α-quartz silica (space group P3_221, #154), Hf substitutional on Si adjacent to interstitial F (Hf_Si–F_i), spin state with total moment 0 μB for defect charge +1 and 1 μB for defect charge 0, metastable form of the defect at charge +1 by HSE06 hybrid DFT (remark: the same atoms are lower as another defect; one vibration describes it poorly; such barriers missed their lab check, and real ones can be far lower) -> height of the crossing point above the initial-state minimum in the configuration coordinate diagram, hole capture at q = 0 0.67 eV
N_O-F complex near the a-HfO2/a-In2O3 interface, 0.6 Å deep in a-In2O3, measured from interface 1 by HSE06 hybrid DFT (remark: one site in one model; its depth differs with its charge) -> net spin magnetic moment in charge state -2 0.00 μ_B
shorted metal-ferroelectric-metal structure of Pca2_1 Hf0.5Zr0.5O2(001) with W(110) as top and bottom electrodes, 8 cation planes thick, ordered alloy, bcc W strained to fit the film, abrupt single-domain model, polarization counted from cubic fluorite, with Mg in place of all the outermost cations and 1 O removed for each outermost cation at its top interface by PBEsol with a finer k-mesh on r2SCAN+rVV10 geometries (remark: not checked against measurements) -> energy difference between polarization states (up minus down) -0.26 J m⁻²
monoclinic zirconia (space group P2_1/c, #14), interstitial N (N_i), spin state with total moment 1 μB for defect charge 0 and 0 μB for defect charge -1, metastable form of the defect at charge 0 by DD-r2SCAN (remark: one charge is never the lowest (negative U); such values missed their lab check) -> reorganization energy in charge state 0, from the optimized geometry of charge state -1 1.55 eV, Huang–Rhys factor in charge state 0, starting from the geometry of charge state -1 43, effective mode energy in charge state 0, one-dimensional 0/-1 configuration coordinate 32 meV, reorganization energy in charge state -1, from the optimized geometry of charge state 0 1.57 eV, Huang–Rhys factor in charge state -1, starting from the geometry of charge state 0 36, effective mode energy in charge state -1, one-dimensional 0/-1 configuration coordinate 39 meV
AlN(10-10) with NH2 and H coadsorbed one per site on all first-layer Al and N atoms respectively, band of the rock of CH3 bonded to C (mixed with the rock of CH3 bonded to N; the higher in wavenumber of 2 such; 2 modes per cell) at the reacting site after the step N-H* + Hf(NEtMe)4 → N-Hf(NEtMe)3* + HNEtMe, cell area 0.9 nm² by r2SCAN+rVV10 (remark: not checked against measurements; noisy force constants; the product may have lower forms) -> absolute IR intensity A per cell (E-field perpendicular to the surface) 1.8 km/mol
Sn-doped InAs (F-43m, 5.6×10²⁰ cm⁻³, 3.12% of As sites substituted), without spin-orbit coupling, r2SCAN+rVV10 cell size and shape kept as before doping, periodically spaced neutral dopants by LAK on r2SCAN geometries (remark: not checked against measurements; the mass is rough, as the band is strongly mixed) -> band velocity renormalization v/v_undoped at the Fermi surface (corrected for Brillouin-zone folding) 1
reaction H2* → 2 H* on Al-terminated Al3Ti(110) precovered with 21.4 H per nm², surface cell area 1.4 nm² by rev-vdW-DF2 (remark: the barrier may be too high, as the path starts above the reactants' lowest state; the layer rearranges into a higher form than its reference, and a lower one may exist; DFT didn't follow the whole path) -> H···H distance in the TS, breaking bond 1.10 Å, magnitude of the imaginary frequency at the transition state in the rigid-slab approximation 1197 cm⁻¹, q_Bader(ads) at the TS -0.87 e, ΔZPE‡ (forward) -0.01 eV
tetragonal InAlP2 (space group P-4m2, #115), W substitutional on Al (W_Al), using elemental reference phases for the atomic chemical potentials by HSE06 hybrid DFT (remark: a hybrid suits this metal reservoir poorly; not checked against measurements) -> energy of defect formation with the Fermi level at the gap centre 3.58 eV, most stable charge state with the Fermi level at midgap 1 e, E_form at the VBM (q = +2) 2.35 eV, E_form at the VBM (q = +1) 2.44 eV, E_form at the VBM (q = 0) 3.72 eV, E_form at the VBM (q = -1) 5.56 eV
(La, Li) co-doped BaZrO3 perovskite (1 La and 1 Li on Ba sites per 8 f.u.), stress-free Pm cell, most stable ordering found, pseudocubic frame with a ≤ b ≤ c, single-domain state at 0 K, strain held fixed by DFT (PBEsol) (remark: not checked against measurements; seems to include a switch that may be irreversible; the cell is polar, so this may be a frozen ferroelectric's response) -> c-axis relative permittivity between −1 and +1 MV/cm 108, field-induced polarization at 1 MV/cm along c (stiffer field polarity) 7.98 μC/cm2, electrostatic energy density stored under a c-axis field of 1 MV/cm in the stiffer sense 4.07 J/cm³, induced polarization at 1 MV/cm in the softer direction along the c axis 11.05 μC/cm2, U_stored (E = 1 MV/cm, E ∥ c, softer polarity) 4.81 J/cm³
clean Al(111), band of the rock of CH3 bonded to Al (2 modes per cell) at the reacting site after the step SiMe3* → SiMe2* + Me* (earlier: SiMe3(NMe2) dissociates at its bond to NMe2), cell area 1.1 nm² by DFT (PBEsol) (remark: such values missed their lab check in r2SCAN+rVV10; the product may have lower forms) -> mean harmonic wavenumber weighted by IR intensity 625 cm⁻¹
gas-phase dissociative electron attachment e⁻ + AsMe2(NiPr2) → AsMe(NiPr2)⁻ + CH3 by r2SCAN-D4//ωB97X-D3(BJ) (remark: not checked against measurements) -> thermochemical onset at 0 K 1.64 eV
a-InGaZnO4, reaction Zn-O + H2 → Zn-H + H-O of one molecule with one Zn-O bond, at one 2.06 Å bond picked as typical, with the attacked Zn bonded to 5 O, and the leaving O to 2 Zn and 2 In at angles of 84°, 115° and 138° to the bond, with the molecule beside it, before it reacts by r2SCAN+rVV10 (remark: a learned potential made the glass) -> interatomic distance from the attacked Zn center to the leaving-group O 2.08 Å, internuclear distance r between the target zinc and the molecule's hydrogen atom that attacks it 4.14 Å, H(attacking)–H(transferred) distance 0.76 Å, internuclear distance r from the migrating H to the leaving-group O 3.81 Å
pre-reactive complex for gas-phase ligand exchange between ReCl5 and Al(CH3)3 to form Re(CH3)Cl4 and Al(CH3)2Cl, spin multiplicity 3 by ωB97X-D3(BJ) -> distance between the Al and Cl atoms that become bonded in the reaction 2.57 Å, Mayer bond order of the Al–Cl bond formed in the reaction 0.27
SiH2I2* → SiH2I* + I* step on IrSi(011) with Si termination, axes b < a < c, and 8.9 Cl per nm² preadsorbed, surface cell area 1.57 nm² by harmonic transition-state theory on RPBE//rev-vdW-DF2 (remark: DFT didn't follow the whole path) -> log10(k_rev/s⁻¹) at 300 °C, per site at unit coverages -0.2
Si–O bond cleavage in SiH2(GeH3)-OH (a cluster model of SiGe) by F⁻ in aqueous solution, 3 additional explicit H₂O, etchant at 1 mol L⁻¹, associative reaction path by DLPNO-CCSD(T)/CBS//B3LYP-D4 plus ωB97M-V/SMD solvation (remark: this method missed its lab check; rough, as its top isn't a saddle) -> Gibbs free energy of activation ΔG‡ at 25 °C for the greatest climb from the reactants or any previously reached minimum 84.7 kJ mol⁻¹, log10 of the per-bond transition state theory rate in s⁻¹ at 25 °C in 1 M etchant -2.0
fluorinated monoclinic HfO2(-111) with a surface F density of 18.3 × 10¹⁴ cm⁻², surface F atom (bonded to Hf, and to Mo of the adsorbate; level with the adsorbate-free surface's top heavy atom) beside intact adsorbed MoOCl4, coverage = 0.76/nm2 by r2SCAN ΔSCF on r2SCAN+rVV10 geometries (remark: its lab check passed, but had no case like this; the surface is metastable, as it has a lower form) -> binding energy Eb of the fluorine 1s level with respect to the vacuum level of the surface without adsorbates (calibrated to one measured line) 691.34 eV
additional F atom in a-Ti47N33O20, ZPE-uncorrected, 1.93, 1.98 and 2.41 Å from nearby titanium atoms, at the highest TS of one cell's lowest-barrier percolating path by RPBE on rescaled r2SCAN geometries (remark: not checked against measurements; for H in metallic glasses such barriers are mostly above the measured ones; a learned potential made the glass) -> per-atom activation energy of the permeation coefficient with F2 gas as the reference state -1.97 eV
F-adsorbed Ir(100) (θ = 6.8 F/nm², initially adsorbate-free surface), reaction HF(g) → F(surface) + 1/2 H2(g), 1.18 nm² surface cell by r2SCAN+rVV10 (remark: this method missed its lab check) -> average reaction energy from zero to this coverage -0.18 eV
layered hexagonal (held flat) ZnO with Cd on 8.33% of the cation sites, clamped to the wurtzite phase's (0001) plane at +3% biaxial strain, one quasi-random Zn44Cd4O48 cell by r2SCAN+rVV10 (remark: not checked against measurements) -> total energy difference with respect to the wurtzite-phase film 105.9 meV per formula unit
dimerized Si(100)-(2×1) slab with one Si–OH and one Si–H bond per dimer (all Si–OH on the same side of the row), band of the Si-O stretch of OH bonded to Hf and Si (one mode per cell) at the reacting site before the step O-H* + O-HfCl3* → (O)2HfCl2* + HCl (earlier: HfCl4 binds at O-H and loses Cl as HCl), cell area 1.2 nm² by rev-vdW-DF2 -> ω_harm 688 cm⁻¹
Sn-O bond breaking by aqueous HF/H3O⁺ etchant in the SnF3-OSi(OH)3 cluster model of Sn silicate, with 3 extra explicit solvent waters and 1 molar etchant (already assembled), an alternative to the lowest-lying pathway found, new ligand first attaches to the metal center by ωB97M-V/SMD//B3LYP-D4 (remark: this method missed its lab check; the metal has fewer neighbors than in many solids, so may react far more easily than its film; the metal may hold too few waters; ωB97M-V's barriers on metals are below measured ones; forms with a further bridge, which can be much lower, were left out) -> Gibbs free energy of activation ΔG‡ at 25 °C for the greatest climb from the reactants or any previously reached minimum 40.0 kJ mol⁻¹
RhCl(CO)2* dissociation into RhCl(CO)* and CO* on Rh(111) with 6.0 preadsorbed CH3 per nm², surface cell area 1.01 nm² by harmonic transition-state theory on rev-vdW-DF2 (remark: this method missed its lab check on clean surfaces' barriers; the barrier may be too high, as the path starts above the reactants' lowest state; the layer rearranges into a higher form than its reference, and a lower one may exist; the search may have missed a lower arrangement of the layer; any barrier to entering the layer is left out; may be too fast, as any rise to the separated fragments isn't counted) -> base-10 logarithm of the reaction probability per incident gas molecule at 300 °C, if not blocked by the layer 0.0
reaction SiH3CH3* → SiH2CH3* + H* on Si-terminated MnP-type RhSi(011) (axes b < a < c) precovered with 8.8 CH3 per nm², surface cell area 1.58 nm² by rev-vdW-DF2 (remark: this method missed its lab check on clean surfaces' barriers; the layer has a lower arrangement that the search missed; the barrier may be too high, as the path starts above the reactants' lowest state; counts from the reactant's rearranged layer; the top may be too high, as its layer is in a higher form than the reactant's; the search may have missed a lower arrangement of the layer; it binds differently on the clean surface) -> change in apparent activation energy relative to the clean surface, both measured from the gas phase 1.43 eV
wurtzite Al0.75Sc0.25N with 4.17% Hf on the cation sublattice and 4.17% C on the anion sublattice, σ = 0, Al34Sc12Hf2C2N46 SQS (one configuration), homogeneous P reversal, wurtzite → h-BN-like → inverted wurtzite by DFT-LDA (remark: not checked against measurements) -> polarisation switching barrier 67.9 meV per formula unit, energy of the polarization-reversed state with respect to the starting state, for a fixed dopant arrangement 1.5 meV per formula unit, Psp (half the switching charge along c) 108.9 μC/cm2
anatase cell of 12 TiO2 units with 4 Zn and 8 Ta occupying Ti positions, lowest-energy configuration found, zero stress by HSE06 on r2SCAN+rVV10 geometries (remark: the same calculation in r2SCAN+rVV10 missed its lab check; these methods wrongly put other TiO2 phases below rutile) -> energy difference ΔE relative to the rutile structure 29.4 meV per formula unit
amorphous In-Zn-O with In:Zn = 1:3, metal with a share of the trapped electrons at an O vacancy holding one H (charge -1; with two electrons trapped on metals) by LAK on r2SCAN geometries (remark: such values missed their lab check, which had only other elements; a learned potential made the glass; most sites may ionize in a larger cell; some sites aren't minima in HSE06; some sites include a lasting rearrangement of the glass; most sites are probably less stable than at charge +1) -> ¹¹⁵In NMR quadrupolar coupling magnitude abs(C_Q), averaged over the 3 sites with 5 In–O bonds each 238 MHz
bare NiSi(010), in the setting Pnma, whose b is the shortest axis, O atom (bonded to C and Si, and to Si of the surface) of intact adsorbed Si(OEt)4, coverage 0.44 per nm² by r2SCAN ΔSCF on r2SCAN+rVV10 geometries (remark: its lab check passed, but had no case like this; the thin slab distorts; the surface is metastable, as it has a lower form) -> EB(O 1s) (EF = 0, calibrated to one experimental line) 534.02 eV
amorphous In-Ga-Zn-O (In:Ga:Zn = 3:2:1), O atom (bonded to 2 In, 1 Ga and 1 Zn; 3.63 Å from the defect) at interstitial H (charge -1; as a hydroxyl; nearest metals In at 2.6 Å, In at 2.6 Å, Ga at 2.7 Å, In at 2.7 Å and Ga at 3.0 Å) by LAK on r2SCAN geometries (remark: such values missed their lab check; a learned potential made the glass; it may ionize in a larger cell; metals trap two of the electrons, and in HSE06 such forms are almost never as stable as charge +1) -> electric quadrupole coupling constant C_Q of the O-17 nucleus -2.43 MHz
gas-phase reaction WCl5 + Si(OH)(NH2)3 → W(OSi(NH2)3)Cl4 + HCl, second reactant: a molecular model of a silanol on nitride; surface modeled: silicon nitride by PBE0-D3(BJ)//ωB97X-D3(BJ) (remark: not checked against measurements; the new group bends back onto the metal, which a surface may not allow; strong spin-orbit coupling is left out) -> ΔHr(T = 298 K) -101.9 kJ mol⁻¹
amorphous In-Ga-Zn-O (In:Ga:Zn = 3:1:1), O atom (bonded to 2 In and 2 Ga; 2.77 Å from the defect) at an O vacancy holding two H (charge +2; as one H on metal and a hydroxyl; the missing O was bonded to 1 In and 2 Ga; nearest metals Ga at 1.9 Å, Ga at 2.2 Å, In at 2.8 Å, In at 3.4 Å and In at 3.5 Å) by r2SCAN meta-GGA (remark: such values missed their lab check; a learned potential made the glass) -> electric quadrupole coupling constant C_Q of the O-17 nucleus 2.71 MHz, electric field gradient asymmetry parameter 0.40
Sn on Ga's site with added H near the interface of amorphous Al2O3 on β-Ga2O3(-201), at a depth of 0.5 Å inside the β-Ga2O3, measured from interface 1 by HISS (remark: one site in one model; not checked against measurements) -> binding energy of H relative to a free H atom (positive if bound), charge state +1 before and after binding 1.18 eV, binding energy (positive if bound) relative to a free H atom (Fermi level at the VBM of β-Ga2O3) 6.26 eV, binding energy (positive if bound) relative to a free H atom (Fermi level at mid-gap of β-Ga2O3) 3.58 eV
gaseous InH2Et, name: ethyldihydridoindium by G0W0@ωB97X-D3(BJ)//ωB97X-D3(BJ) (remark: not checked against measurements) -> electron binding energy of occupied level 8, numbered downward from the highest with degenerate levels taken together 20.0 eV, electron binding energy of occupied level 9, numbered downward from the highest with degenerate levels taken together 23.6 eV, electron binding energy of occupied level 10, numbered downward from the highest with degenerate levels taken together 24.3 eV, electron binding energy of occupied level 11, numbered downward from the highest with degenerate levels taken together 24.5 eV